Simulation summary

the reaction Ni(PF3)4* → Ni(PF3)3* + PF3* on Al/Ni-terminated NiAl(110) by rev-vdW-DF2 → Ni-P distance in the transition state (breaking bond) 3.19 Å, magnitude of the transition state's imaginary frequency (rigid slab) 55 cm-1, net Bader charge on the adsorbate in the transition state -0.21 e, zero-point correction to the forward barrier -0.06 eV